Computed values

Calculations on Fe on Ga's site next to P on N's site in wurtzite GaN (P63mc) (charge -1, spin 2, about Cs symmetry, nucleus: Ga with 4 N at 1.90 to 1.96 Å, 3.27 Å from the atom with the most spin, mean of 2 alike) with DD-PBE0 on HSE06 geometries (remark: the isotropic part lacks core polarization) yield an A<sub>iso</sub>(⁶⁹Ga) of 8.97 MHz and a Ga-69 dipolar hyperfine constant A<sub>dip</sub> (A∥ = A<sub>iso</sub> + 2A_dip) of 0.67 MHz.